First-principles data

When the aqueous cleavage of the B-O bond of BF2-OSi(OH)3 (a cluster model of borosilicate glass) by HO2⁻ (keeping its O-O bond) (3 further explicit waters, etchant at 1 mol/L, associative path) is calculated with PBE0-D3(BJ)/SMD//B3LYP-D4 (remark: this method missed its lab check; rough, as its top isn't a saddle), the largest free energy barrier at 25 °C measured from the reactants or any preceding minimum is 107.2 kJ/mol and the log10 of the pseudo-first-order Eyring rate constant per bond in s⁻¹ at 25 °C and 1 mol/L etchant is -6.0.
When In–As bond oxidation in In(OH)2(H2O)-AsH2 (InAs cluster model) by aqueous H2O2 (2 further explicit waters, etchant at 1 mol/L, multistep oxidation) is calculated with LC-ωPBE-D3(BJ)/SMD//B3LYP-D4 (remark: this method missed its lab check; the metal has fewer neighbors than in many solids, so may react far more easily than its film; the metal may hold too few waters; ωB97M-V's barriers on metals are below measured ones), the largest free energy barrier at 25 °C measured from the reactants or any preceding minimum is 153.5 kJ/mol and the log10 of the pseudo-first-order Eyring rate constant per bond in s⁻¹ at 25 °C and 1 mol/L etchant is -14.1.
We ran PBE0-D3(BJ)/SMD//B3LYP-D4 on the aqueous cleavage of the Si-O bond of Si(OSi(OH)3)(OH)2-OSi(OH)3 (a cluster model of SiO2) by water (helped by H3PO4) (3 further explicit waters, etchant at 1 mol/L, an alternative to the lowest path found, associative path) (remark: this method missed its lab check) and found that its largest free energy barrier at 25 °C measured from the reactants or any preceding minimum is 80.6 kJ/mol.
When NH2O⁻-mediated Si–N bond breaking in the SiF3-N(SiH3)2 cluster model of silicon nitride in water (3 further explicit waters, etchant at 1 mol/L, associative path) is calculated with ωB97M-V/C-PCM//B3LYP-D4 (remark: this method missed its lab check; ωB97M-V's Si-N barriers are far below those from measured etch rates), the largest free energy barrier at 25 °C measured from the reactants or any preceding minimum is 54.7 kJ/mol and the log10 of the pseudo-first-order Eyring rate constant per bond in s⁻¹ at 25 °C and 1 mol/L etchant is 3.2.
When the aqueous cleavage of the B-O bond of B(OH)F-OSi(OH)3 (a cluster model of borosilicate glass) by F⁻ with NH4⁺ (3 further explicit waters, etchant at 1 mol/L, its parts already together, associative path) is calculated with PBE0-D3(BJ)/SMD//B3LYP-D4 (remark: this method missed its lab check; rough, as its top isn't a saddle), the largest free energy barrier at 25 °C measured from the reactants or any preceding minimum is 77.9 kJ/mol and the log10 of the Eyring rate constant per bond (s⁻¹) at 25 °C and 1 M preassociated etchant is -0.9.
When Si(OH)3–N(CH3)SiH3 + H2O (aqueous Si–N cleavage assisted by H3PO4, SiCN cluster model) (3 further explicit waters, etchant at 1 mol/L, associative path) is calculated with r2SCAN-D4/SMD//B3LYP-D4 (remark: this method missed its lab check; another of the molecules may react from a side branch more easily; ωB97M-V's Si-N barriers are far below those from measured etch rates), the largest free energy barrier at 25 °C measured from the reactants or any preceding minimum is 27.2 kJ/mol and the log10 of the pseudo-first-order Eyring rate constant per bond in s⁻¹ at 25 °C and 1 mol/L etchant is 8.0.
We ran r2SCAN-D4/SMD//B3LYP-D4 on the aqueous cleavage of the Zn-S bond of Zn(OH)(H2O)2-SH (a cluster model of ZnS) by H3PO4 (3 further explicit waters, etchant at 1 mol/L, a path on which the metal first binds the new group) (remark: this method missed its lab check; the metal has fewer neighbors than in many solids, so may react far more easily than its film; the metal may hold too few waters; ωB97M-V's barriers on metals are below measured ones) and found that its largest free energy barrier at 25 °C measured from the reactants or any preceding minimum is 53.5 kJ/mol and its log10 of the pseudo-first-order Eyring rate constant per bond in s⁻¹ at 25 °C and 1 mol/L etchant is 3.4.
We ran r2SCAN-D4/SMD//B3LYP-D4 on the aqueous oxidation of the Ge-H bond of GeH(GeH3)(OH)-H (a cluster model of germanium) by H2O2 (3 further explicit waters, etchant at 1 mol/L, an alternative to the lowest path found, one-step oxidation) (remark: this method missed its lab check; ωB97M-V's barriers for Ge and SiGe are far above those from measured etch rates) and found that its largest free energy barrier at 25 °C measured from the reactants or any preceding minimum is 81.7 kJ/mol.
When Cd–S bond cleavage in Cd(OH)(H2O)2-SH (a cluster model of CdS) by HCl in aqueous solution (3 further explicit waters, etchant at 1 mol/L, its parts already together, a path on which the metal first binds the new group) is calculated with PBE0-D3(BJ)/SMD//B3LYP-D4 (remark: this method missed its lab check; the metal has fewer neighbors than in many solids, so may react far more easily than its film; the metal may hold too few waters; ωB97M-V's barriers on metals are below measured ones), the largest free energy barrier at 25 °C measured from the reactants or any preceding minimum is 67.4 kJ/mol and the log10 of the Eyring rate constant per bond (s⁻¹) at 25 °C and 1 M preassociated etchant is 1.0.
When the aqueous cleavage of the Si-N bond of Si(NH2)3-NH2 (a cluster model of silicon nitride) by HF (2 further explicit waters, etchant at 1 mol/L, associative path) is calculated with DLPNO-CCSD(T)/CBS//B3LYP-D4 plus ωB97M-V/SMD solvation (remark: this method missed its lab check; ωB97M-V's Si-N barriers are far below those from measured etch rates), the largest free energy barrier at 25 °C measured from the reactants or any preceding minimum is 16.7 kJ/mol and the log10 of the pseudo-first-order Eyring rate constant per bond in s⁻¹ at 25 °C and 1 mol/L etchant is 9.9.
We ran ωB97M-V/SMD//B3LYP-D4 on aqueous Si–Si hydrolysis of the silicon model cluster SiH(SiH3)2–SiH3 (2 further explicit waters, in pure water, direct path with no adduct) (remark: this method missed its lab check) and found that its largest free energy barrier at 25 °C measured from the reactants or any preceding minimum is 151.9 kJ/mol and its log₁₀(k_TST/s⁻¹) per bond (pure H₂O, 25 °C) is -13.8.
When Si-C bond oxidation of SiF3-CH2SiH3 (cluster model for SiC or SiCO) by aqueous peroxyacetic acid (3 further explicit waters, etchant at 1 mol/L, multistep oxidation) is calculated with PBE0-D3(BJ)/SMD//B3LYP-D4 (remark: this method missed its lab check), the largest free energy barrier at 25 °C measured from the reactants or any preceding minimum is 113.7 kJ/mol and the log10 of the pseudo-first-order Eyring rate constant per bond in s⁻¹ at 25 °C and 1 mol/L etchant is -7.1.